DFT results

| compound | symmetry | functional | resistivity times mean free path along worst axis [×10⁻¹⁶ Ω m²] |
|---|---|---|---|
| LaPtSiN | P4/nmm | r2SCAN meta-GGA | 21.2 |
| La₂Rh₅Cu₂Sb | P4/mbm | r2SCAN meta-GGA | 22.2 |